* SrCr$_{2}$ReO$_{6}$ (space group R$\bar{3}$): r²SCAN+U volume 13.6 Å³/atom
* Cs$_{6}$GaSb$_{3}$ (space group P2$_{1}$/m): an optimally tuned hybrid (PBE-based, with a spin-orbit correction) calculated excess of the least direct gap over the band gap, by the optimally tuned hybrid 0.13 eV
* Mn3Pd (space group P63/mmc): LDA gain of a non-collinear order over the lowest collinear one 45.4 meV per magnetic atom, gain of a non-collinear order with the crystal held 55.1 meV per magnetic atom, gain of a non-coplanar order over the lowest flat or collinear one 0.0 meV per magnetic atom, gain of the lowest order found, collinear or not, over the try's own 45.4 meV per magnetic atom, angle between the nearest spins that lie on no one line 120 °, net moment per magnetic atom with spins free to turn 0.00 μB
* CoFeF$_{6}$ (space group P$\bar{1}$): r²SCAN+U bulk modulus 33 GPa